Computed values

| compound | symmetry | functional | result |
|---|---|---|---|
| tetragonal Co$_5$Zn$_2$GaB$_2$ | No. 127 | DFT-r2SCAN | plasma frequency 3.55 eV; rms Fermi velocity 3.48 ×10⁵ m/s; resistivity times mean free path 14.6 ×10⁻¹⁶ Ω m²; lowest plasma frequency 2.73 eV; highest plasma frequency 4.80 eV; resistivity times mean free path along best axis 8.04 ×10⁻¹⁶ Ω m² |
| cubic TiIr | No. 221 | DFT-r2SCAN | plasma frequency 5.40 eV; rms Fermi velocity 4.20 ×10⁵ m/s; resistivity times mean free path 7.59 ×10⁻¹⁶ Ω m²; spin polarisation of current 54 % |